First-principles data

diamond cubic silicon in No. 227, substitutional Ir dopant, charge 0, spin 1/2, about C3v symmetry, nucleus: Si with 1 Ir at 2.34 Å and 3 Si at 2.35 Å, 2.34 Å from the atom with the most spin | HSE (remark: the isotropic part lacks core polarization) | isotropic ²⁹Si hyperfine coupling a: -66.0 MHz | axial ²⁹Si hyperfine coupling b (A∥ = a + 2b): -21.8 MHz
the gas-phase dissociative ionization e⁻ + SiH3(dmp) → SiH2(dmp)⁺ + H + 2 e⁻, dmp: 3-dimethylaminopropyl | r²SCAN-D4//ωB97X-D3(BJ) (remark: not checked against measurements) | thermochemical threshold energy at 0 K: 7.97 eV
one Ru atom filling a monovacancy 2.5 Å beneath the Cu(110) surface | rev-vdW-DF2 | height of Ru above the clean surface's top atoms: -2.44 Å | displacement of Ru from the lattice site: 0.03 Å | distance from Ru to the nearest Cu: 2.49 Å | Bader charge of Ru: -0.20 e | largest displacement of a host atom: 0.05 Å
isolated neutral As–Bi diatomic system, head-on approach along the lowest potential curve found, at the stated c.m. energy | scalar-relativistic r²SCAN (remark: not checked against measurements; lacks spin-orbit coupling, which matters here) | distance of closest approach (at 1 eV): 1.915 Å | distance of closest approach (at 3 eV): 1.842 Å | distance of closest approach (at 10 eV): 1.683 Å | distance of closest approach (at 30 eV): 1.468 Å | distance of closest approach (at 100 eV): 1.192 Å
bare Mo(110) slab, inhibitor layer of C6H6 (bound by C6H6 → C6H5* + ½ H2), A = 1.54 nm², θ = 0.7 molecules nm⁻² | r²SCAN+rVV10 | mean length of the C-Mo bonds to the surface: 2.37 Å | mean Bader charge of a molecule's largest adsorbed fragment: -1.17 e | change in the cell's dipole moment from the uninhibited surface (positive if its positive end points outward): 0.35 e Å
gaseous NiFCl⁻, doublet, anion of: chlorofluoronickel | ωB97X-D3(BJ) | zero-point energy: 0.067 eV
amorphous In-Zn oxide (In:Zn = 2:1), O atom (bonded to 2 In and 1 Zn; 3.61 Å from the defect) at an O vacancy holding two H (charge 0; as two H on metals; the missing O was bonded to 4 In; nearest metals In at 2.1 Å, In at 2.2 Å, In at 2.7 Å, In at 3.0 Å and In at 3.5 Å) | r²SCAN (remark: not checked against measurements; a learned potential made the glass; the structure isn't a minimum in HSE06; with the core hole its sign may differ) | initial-state O 1s binding-energy shift (relative to its element's mean in the defect-free film): -0.44 eV | initial-state O 1s binding-energy shift (relative to the same atom without the defect): 0.26 eV
gaseous (CF3)2CHOH⁺, doublet, cation of: hexafluoroisopropanol | ωB97X-D3(BJ) | Hirshfeld charge on the OH group: 0.22 e | Hirshfeld charge on the CH group: 0.21 e | least positive Hirshfeld charge on one C atom that bears no H: 0.23 e | most positive Hirshfeld charge on one C atom that bears no H: 0.33 e | least positive Hirshfeld charge on one F atom: -0.04 e | most positive Hirshfeld charge on one F atom: 0.04 e
trigonal GaYI in No. 164, relaxed using the r2SCAN functional | PBEsol + Boltzmann transport with a constant mean free path (remark: the same calculation in r2SCAN missed its lab check; without dispersion, so weakly bound layers or chains may lie too far apart; so anisotropic that a polycrystal's value can lie far from the mean) | apparent carrier density from the size of the mean Hall coefficient at 295 K: 0.588 ×10²² cm⁻³ | Hall mobility at 295 K per nm of mean free path: 1.35 cm²/(V s)
rutile titanium dioxide, Ti-site Ba, chemical potentials referenced to the elemental phases | HSE (remark: a hybrid suits this metal reservoir poorly; not checked against measurements) | formation energy with Fermi level in mid gap: 7.13 eV | most stable charge with Fermi level in mid gap: -2 e | formation energy with Fermi level at valence band top (charge 0): 7.81 eV | formation energy with Fermi level at valence band top (charge -2): 10.53 eV
MeOH adsorbed on amorphous Al2O3 with 7.2 F per nm², coverage 0.90 per nm², intact | r²SCAN+rVV10 (remark: not checked against measurements; one small patch, and a learned potential made the glass; the surface is metastable, as it has a lower form) | adsorption energy (negative if bound): -1.58 eV
the gas-phase dissociative ionization e⁻ + Hf(NH2)(NMe2)3 → Hf(NMe2)3⁺ + NH2 + 2 e⁻ | r²SCAN-D4//ωB97X-D3(BJ) (remark: not checked against measurements) | thermochemical threshold energy at 0 K: 9.65 eV
Li2MgTl in Fm-3m, r2SCAN structure | HSE | ballistic conductance per area (across the (001) plane): 0.632 ×10¹⁵ S/m² | ballistic conductance per area (across the (110) plane): 0.656 ×10¹⁵ S/m² | ballistic conductance per area (across the (111) plane): 0.672 ×10¹⁵ S/m²
cubic nickel monoaluminide in No. 221, Cu dissolved, rich limits from the elemental reference phases or the onset of spontaneous vacancy formation, neglecting secondary compound phases | optB86b-vdW on r²SCAN geometries (remark: the same calculation in r2SCAN missed its lab check; this route is in doubt) | equilibrium activation energy of diffusion by Ni vacancies, from its most stable site (Ni-rich): 4.57 eV | equilibrium activation energy of diffusion by Ni vacancies, from its most stable site (Al-rich): 2.51 eV
S-for-Si substitution at the CSL interface of tetragonal MoSi2(110) and TiN(111) (Ti-terminated), one solute per 0.71 nm² of interface, lattice-matched at 4:9 surface cells with a 0.1° twist, mismatch strain of 0.9% and 0.6% taken up by TiN | r²SCAN (remark: this method missed its lab check; an idealized interface, with no sites tried inside the TiN; the conductor would break within itself first) | Rice-Wang change in the work of separation per solute atom (negative if embrittling) (solute on the MoSi2 fracture surface): -1.33 eV | change in the work of separation per area (solute on the MoSi2 fracture surface): -0.30 J/m²
gaseous HfCp(NMe2)2⁻, singlet, anion of: (cyclopentadienyl)bis(dimethylamido)hafnium | ωB97X-D3(BJ) (remark: more diffuse functions might bind the anion more; the ion is at best metastable) | shortest Hf-C distance (center to ligand): 2.392 Å | longest Hf-C distance (center to ligand): 2.604 Å | Hf-N distance (center to ligand): 2.096 Å | smallest Cp-Hf-N angle: 115 degrees | largest Cp-Hf-N angle: 130 degrees | N-Hf-N angle: 115 degrees